Computed values

At the vdW-DF-C09 level, tetragonal Ta2Pt(101) surface (I4/mmm, No. 139) (13.7 Å film) shows an E_vac − EF of 4.18 eV.
At the DFT (LDA) level, a (11-20)-oriented surface of rhombohedral RbBrF6 (rubidium hexafluorobromate(V)) (R-3m, No. 166) (11.7 Å film) (remark: doubtful: it includes the strain energy of another functional's geometry) shows a surface energy σ of 0.13 J m⁻².
According to HSE12s, tetragonal Ti6C2N(100) surface (P42/mnm, No. 136) (9.9 Å film) (remark: doubtful: it includes the strain energy of another functional's geometry) has a surface energy σ of 3.05 J m⁻².
At the DFT-PBEsol level, a neutral As monovacancy (4-fold site) in rhombohedral NaBe4As3 (R-3m, No. 166) (32-atom cell, from the pure elements) shows an E_form of 3.03 eV.
According to hybrid DFT (HSE06), rhombohedral CaPdCuGa(11-20) surface (R3m, No. 160) (12.8 Å film) has an E_vac − EF of 3.74 eV.
At the hybrid DFT (HSE06) level, hexagonal Hf4GeC2P (P-6m2, No. 187) (remark: doubtful: it includes the strain energy of another functional's geometry) shows a ΔHf of -1.07 eV/atom.
According to DFT (r2SCAN), tetragonal Ag2CuInSe4(100) surface (I-42m, No. 121) (7.1 Å film) has a surface energy σ of 0.19 J m⁻².
According to hybrid DFT (HSE06), Fe4Co (P-3m1) has a calculated band gap of 0.00 eV.
According to DFT (r2SCAN), a neutral Hf monovacancy in tetragonal HfPt6Cu (P4/mmm, No. 123) (32-atom cell, from the pure elements) has an E_form of 5.53 eV.
At the hybrid DFT (HSE06) level, K substituting for Ba in BaMg2Si2 (I4/mmm) (1 in 5) shows a DOS within ~0.4 eV of EF of 0.163 states/eV per atom.
At the mTASK level, trigonal CaYNi2As2 (P-3m1, No. 164) shows a DOS within ~0.4 eV of EF of 0.408 states/eV per atom.
According to DFT-PBEsol, tetragonal Co3PdNi2 (P4/mmm, No. 123) has a lattice parameter along the a axis of 2.507 Å, a lattice parameter c of 10.70 Å, a volumetric mass density of 9.896 g/cm³, an average nearest-neighbor distance ⟨dNN⟩ of 2.467 Å and a minimum interatomic distance of 2.459 Å.
At the SOGGA11 level, a neutral Y monovacancy in cubic YRuZn4 (F-43m, No. 216) (24-atom cell) shows a DOS within ~0.4 eV of EF of 0.799 states/eV per atom.
At the DFT (r2SCAN) level, trigonal V2Ru (P-3m1, No. 164) shows a lattice parameter along the a axis of 4.130 Å, a lattice parameter c of 2.688 Å, a volumetric mass density of 8.487 g/cm³, an average nearest-neighbor distance ⟨dNN⟩ of 2.544 Å and a minimum interatomic distance of 2.542 Å.
According to DFT (r2SCAN), a neutral Mg monovacancy in trigonal MgPb2Se3 (P-3m1, No. 164) (48-atom cell, from the pure elements) has an E_form of 3.65 eV.
At the SCAN level, rhombohedral Pb8S3SeTe4 (R-3m, No. 166) shows a calculated max. energy gap near EF of 0.788 eV and a calculated energy gap between occupied and unoccupied states of 0.788 eV.
According to HSE12s, a freestanding sheet of monoclinic AsSe2 (C2/m, No. 12) (3 layers) has a calculated band gap of 1.24 eV.
At the rVV10 level, a Cd substitutional on Sn in romarchite (stannous oxide) (1 in 16) shows a substitution energy of 1.02 eV.
According to r²SCAN+rVV10, rhombohedral PbSnSSe(11-20) surface (R3m, No. 160) (4.2 Å film) (remark: doubtful: the cells may differ in a second way, such as a distortion that only some of them made, so their differences needn't come from the stated change) has an electron affinity of 3.28 eV.
According to DFT-PBEsol, a (0001)-oriented film of Au3Sb2 (about 8 Å thick) has a lattice parameter along the a axis of 3.860 Å, an average nearest-neighbor distance ⟨dNN⟩ of 2.744 Å and a z_max − z_min of the atomic positions of 6.637 Å.
According to BEEF-vdW, neutral antisite S on the Se sublattice (site 3 of 3) in monoclinic Pt3TeS2Se3 (Cm, No. 8) (27-atom cell, from the pure elements) (remark: doubtful: it includes the strain energy of another functional's geometry) has an E_form of -0.13 eV.
According to MACE-MPA-0 (machine-learned potential), neutral antisite Rh on the La sublattice in cubic MgLaRh4 (F-43m, No. 216) (24-atom cell, from the pure elements) has an E_form of 3.19 eV.
According to optB88-vdW, a Zr substitutional on Sc in tetragonal LaSc2Ga2 (I4/mmm, No. 139) (1 in 10) has a DOS within ~0.4 eV of EF of 1.034 states/eV per atom.
According to r²SCAN+D3(BJ), Sb2AsS2 (C2/m) has a DOS within ~0.4 eV of EF of 0.015 states/eV per atom.